crystal, space group, system, method, remark, result
ZnF2(110) surface, -, "reaction Zn* + 2 F* + pyridine(g) → Zn vacancy + ZnF2(py)(g) (py = pyridine) at a top Zn atom (originally bonded to 5 F), 1.65 nm² surface cell", HSE06-D3(BJ)//r²SCAN+rVV10, not checked against measurements, overall reaction energy per atom removed 2.46 eV
dissociation of adsorbed SiCl3OH into adsorbed SiCl3 and OH on the Si-terminated Mo3Si(110) surface, -, -, harmonic transition-state theory on optB88-vdW//rev-vdW-DF2, "the same calculation in rev-vdW-DF2 missed its lab check on barriers; the barrier may be too low, as DFT didn't follow the whole path; DFT didn't follow the whole path", "log10 of the forward rate constant in s⁻¹ (200 °C) 8.8; log10 of the forward rate constant in s⁻¹ (300 °C) 9.3; log10 of the forward rate constant in s⁻¹ (400 °C) 9.7; log10 of the backward rate constant in s⁻¹ (300 °C, per site at unit coverages) 3.6; log10 of the reaction probability per collision from the gas (300 °C) -2.2"
Hf0.5Zr0.5O2 (polar orthorhombic Pca2₁) doped with Y on 6.25% of the cation sublattice and charge-balanced by vacancies on 1.56% of O sites, -, "+2% biaxial strain relative to the polar phase's (001) plane, lowest-energy orientation for this phase, one Hf15Zr15Y2O63 SQS cell", r²SCAN+rVV10, -, volume per cation site 34.57 Å³; mean in-plane stress (positive if tensile) 5.8 GPa
"CHCHCHCHC adsorbate on PtSi(011) with Si termination, indexed with axes b < a < c", -, -, rev-vdW-DF2, the surface itself rearranges, net Bader charge on the adsorbate -2.13 e; work function change on adsorption (one adsorbate per 1.58 nm²) -0.39 eV; highest harmonic wavenumber of the adsorbate 3083 cm-1
"gadolinium-doped Hf0.25Zr0.75O2, monoclinic P21/c polymorph, 12.5% cation-site substitution, 3.12% of O sites vacant as compensation", -, "zero stress, one Zr21Hf7Gd4O62 special quasirandom structure (SQS)", DFT-PBEsol, not checked against measurements, shortest edge of the pseudocubic cell 5.173 Å; middle edge of the pseudocubic cell 5.226 Å; longest edge of the pseudocubic cell 5.323 Å
amorphous SiO2 with a surface OH density of 4.1 nm⁻², -, "reaction O-H* + SiH2Me2 → O-SiHMe2* + H2 (first ligand exchange), 1.45 nm² supercell", r²SCAN+rVV10, one patch of a glass that a learned potential made, lower bound on the transition state's imaginary frequency 695 cm-1
monoclinic hafnia, "P21/c, monoclinic", "Ru(Hf) center, total spin moment of 2 μB in the 0 charge state and 1 μB in the -1 charge state", HISS, such values missed their lab check, emission width at 0 K (electron capture at charge 0) 0.56 eV
amorphous In-Ga oxide (In:Ga = 1:1), -, "O atom (bonded to 2 In and 1 Ga; 2.89 Å from the defect) at an O vacancy holding one H (charge +1; as H on metal; the missing O was bonded to 3 In; nearest metals In at 2.0 Å, In at 2.2 Å, In at 2.5 Å, Ga at 3.4 Å and In at 3.4 Å)", DFT-r2SCAN, such values missed their lab check; a learned potential made the glass, quadrupole coupling C_Q of ¹⁷O 4.47 MHz; field-gradient asymmetry η 0.59
otherwise clean Si(001)-2×1, -, "band of the Si-H stretch of SiH bonded to three Si (one mode per cell) at the reacting site after the step SiH2* → SiH* + H* (bridging neighbouring atoms of two dimers in one row (Si and Ge)), 2.4 nm² cell", rev-vdW-DF2, the product may have lower forms, mean length of the stretching bonds 1.506 Å
8-formula-unit anatase TiO2 cell containing 4 F_O and 1 titanium vacancy (V_Ti), -, "relaxed to zero stress, lowest-energy configuration sampled, SG P2, axes as in ideal anatase, a ≤ b", PBEsol on r²SCAN+rVV10 geometries, not checked against measurements, mean Born effective charge of Ti along a 5.88 e; mean Born effective charge of Ti along b 5.88 e; mean Born effective charge of Ti along c 5.33 e; mean Born effective charge of O along a -2.85 e; mean Born effective charge of O along b -2.85 e; mean Born effective charge of O along c -2.67 e
gas-phase reaction SiCpF3 → SiCpF2 + F, -, -, a collision-limit estimate on ωB97M(2)//PBE0-D3(BJ), not checked against measurements, log10 of an upper bound on the high-pressure rate constant in s⁻¹ (200 °C) -56.5; log10 of an upper bound on the high-pressure rate constant in s⁻¹ (300 °C) -43.5; log10 of an upper bound on the high-pressure rate constant in s⁻¹ (400 °C) -34.4
halfway point of 1/6[11-2] slip on the (111) plane in random fcc Au0.917Sn0.083, -, no segregation, DFT-r2SCAN, not checked against measurements, generalized stacking fault energy 43.8 mJ/m²
a-In–Ga–Zn–O with cation ratio In:Ga:Zn = 1:4:1, -, "O atom (bonded to 2 Ga and 1 Zn; 3.22 Å from the defect) at interstitial H (charge +1; as a hydroxyl; nearest metals In at 2.4 Å, Ga at 2.5 Å, Ga at 2.6 Å, Ga at 2.8 Å and Ga at 3.0 Å)", HSE06 on r²SCAN geometries, such values missed their lab check; a learned potential made the glass, quadrupole coupling C_Q of ¹⁷O 5.17 MHz
InGaZnO4 in the amorphous phase, -, "In atom (with a share of the trapped electrons; neighbours O at 2.12, 2.18, 2.19 and 2.27 Å; nearest metal Ga at 2.69 Å; 5.23 Å from the defect) at interstitial H (charge -1; as a hydroxyl; nearest metals Ga at 2.4 Å, Zn at 2.7 Å, In at 2.7 Å, Ga at 2.9 Å and Ga at 3.0 Å)", r²SCAN ΔSCF, "not checked against measurements; a learned potential made the glass; metals trap two of the electrons, and in HSE06 such forms are almost never as stable as charge +1; includes a lasting rearrangement of the glass; without the cell's charged background, about 0.2 eV higher per unit of positive charge", core-level In 3d binding-energy shift (relative to its element's mean in the defect-free film) -0.48 eV
bare Cu(111), -, "reaction BuCN → C5H8N* + H* (by C-H scission; BuCN = pentanenitrile), 0.88 nm² cell", r²SCAN+rVV10, -, Bader charge of the reacting Cu atom at the transition state 0.11 e; Bader charge of the reacting C atom at the transition state 0.05 e; Bader charge of the reacting H atom at the transition state -0.16 e
the gas-phase dissociative electron attachment e⁻ + n-C4H10 → nPr⁻ + CH3, -, parent molecule: butane, ωB97M-V//ωB97X-D3(BJ), not checked against measurements, thermochemical threshold energy at 0 K 3.84 eV
corundum (aluminum oxide), -, "(Mg(Al) + H(i)) complex, charge +1, spin 1/2, about C1 symmetry, nucleus: Al with 6 O at 1.85 to 1.95 Å, 1.92 Å from the atom with the most spin", PBEsol on HSE06 geometries, this charge is never the stable one, quadrupole coupling eQVzz/h of ²⁷Al 2.75 MHz; net spin on the atom (in its Voronoi cell) -0.003 electrons
tungsten, -, Sc(W) center, DFT-PBEsol, this method missed its lab check, isotropic principal value of the elastic dipole (positive if it expands the crystal) 4.1 eV
"p(2×1)-O/Mo(110) (0.5 ML, threefold hollow)", -, "C atom (bonded to H and 2 C; C-C 1.37 to 1.44 Å; one of 2 alike) of intact adsorbed MgCp2, surface concentration Γ = 0.89 nm⁻²", PBEsol ΔSCF on r²SCAN+rVV10 geometries, "its lab check passed, but had no case like this; partly dissociated, with a bond stretched by over 18%", "core-level C 1s binding energy (from the Fermi level, calibrated to one measured line) 284.05 eV"
Ni2SbTe2, "P63/mmc, hexagonal", r2SCAN lattice parameters and atomic positions, r²SCAN + Boltzmann transport with a constant mean free path, "this method missed its lab check; without dispersion, so weakly bound layers or chains may lie too far apart; a component's sign depends on the scattering that is assumed; the bands' parts of the mean Hall coefficient nearly cancel, so unequal scattering could change even its sign; so anisotropic that a polycrystal's value can lie far from the mean", ordinary weak-field Hall coefficient at 295 K (negative if electron-like) (field along a) -0.476 ×10⁻¹⁰ m³/C; ordinary weak-field Hall coefficient at 295 K (negative if electron-like) (field along c) 5.67 ×10⁻¹⁰ m³/C; ordinary weak-field Hall coefficient at 295 K (negative if electron-like) (averaged over directions) 1.57 ×10⁻¹⁰ m³/C
alpha-Ta5Si3, I4/mcm, r2SCAN structure, DFT-HSE06, -, "product ρλ of resistivity and mean free path (constant mean free path, along a) 17.6 ×10⁻¹⁶ Ω m²; product ρλ of resistivity and mean free path (constant mean free path, along c) 16.6 ×10⁻¹⁶ Ω m²; product ρλ of resistivity and mean free path (constant mean free path, from the conductivity's mean over directions) 17.3 ×10⁻¹⁶ Ω m²"
AlN, P63mc, "ordered alloy with Ca on 1 of 8 Al sites, wurtzite structure, neutral Al7CaN8 cell of symmetry Cm, in tension along [0001], other stresses relaxed", RPBE, "not checked against measurements; the cell distorts with no load, and only one orientation of that was followed; earlier instabilities weren't tested; the crystal gives way abruptly", ideal tensile strength (first peak of the true stress) 24.5 GPa; engineering tensile strain at the peak stress 11.9 %
Al(CH3)3Cl + Rh(PF3)2 → Rh(CH3)(PF3)2 + Al(CH3)2Cl reaction with all species adsorbed on Al/Rh-terminated RhAl(110), -, -, rev-vdW-DF2, this method puts whole depositions too far uphill; a pose with a barely broken bond is lower, reaction energy (each species adsorbed separately) -0.13 eV
LaRuSi (lanthanum ruthenium silicide), "P4/nmm, tetragonal", r2SCAN lattice parameters and atomic positions, DFT-HSE06, -, ballistic conductance per area (across the (001) plane) 0.526 ×10¹⁵ S/m²; ballistic conductance per area (across the (100) plane) 0.412 ×10¹⁵ S/m²; ballistic conductance per area (across the (110) plane) 0.426 ×10¹⁵ S/m²; ballistic conductance per area (across the (101) plane) 0.481 ×10¹⁵ S/m²; ballistic conductance per area (across the (111) plane) 0.457 ×10¹⁵ S/m²
layered hexagonal (held flat) AlN with Zn on 12.5% of the cation sites and Zr on 12.5% of the cation sites, -, "stress-free, one quasi-random Al36Zn6Zr6N48 cell", HSE06 on r²SCAN+rVV10 geometries, this method missed its lab check, calculated band gap (counting any defect levels) 2.12 eV
rocksalt-structured AlN with substitutional Cr at a cation fraction of 41.7%, -, "zero stress, one Al28Cr20N48 special quasirandom structure (SQS)", r²SCAN+rVV10, "this method missed its lab check; an electronic state is unsure; a structure has almost no gap, so the k-mesh may be too coarse; sensitive to the k-mesh or electronic state", energy relative to the wurtzite phase -198.0 meV per formula unit
germanium, "P63/mmc, hexagonal", "Sb_Ge at the (0001) I3 (T2) stacking fault, defect charge +1, its bulk site taken as zero", PBEsol on rescaled r²SCAN geometries (VASP), not checked against measurements, "site energy (1.2 Å from the fault's middle, in hexagonal stacking) 0.008 eV; site energy (2.1 Å from the fault's middle, in cubic stacking) 0.032 eV"
"CN* on N-precovered Ru(0001), 3.9 N nm⁻²", -, surface cell area 1.02 nm², rev-vdW-DF2, the search may have missed a lower arrangement of the layer, net Bader charge on the adsorbate -0.64 e; work function change on adsorption 0.20 eV; highest harmonic wavenumber of the adsorbate 1709 cm-1
4-layer stack of InSe in AbbA BccB AbbA BccB stacking, -, "registry given bottom first, anions in caps", optB86b-vdW, not checked against measurements, valence band maximum relative to the vacuum above -5.606 eV; conduction band minimum relative to the vacuum above -4.935 eV
random zinc-blende Ga0.5Al0.5Sb alloy, -, -, DFT-r2SCAN, -, mean Bader charge of Al 1.83 e; mean Bader charge of Ga 0.39 e; mean Bader charge of Sb -1.11 e
"MFM capacitor at V = 0 (film: Pca21 Hf0.5Zr0.5O2 (001), both electrodes: Mo (111))", -, "single-domain cation-ordered film of 8 cation layers, sharp interfaces, bcc Mo electrodes strained to the film lattice, P relative to cubic fluorite", RPBE on r²SCAN+rVV10 geometries, the same calculation in r2SCAN+rVV10 missed its lab check; the electrode is strained by up to 6.3%; an electrode reconstructed; includes any change in the interface's bonding, change in the electron barrier on polarization switching (pointing away from the electrode minus toward it) -0.73 eV
gas-phase oxygen transfer CoCp(CO) + N2O → CoOCp(CO) + N2, -, -, ωB97X-D3(BJ), "a species has a lower, rearranged form", reaction entropy at 298 K and 1 bar -5.5 J/(mol K); zero-point contribution to the reaction enthalpy -6.2 kJ/mol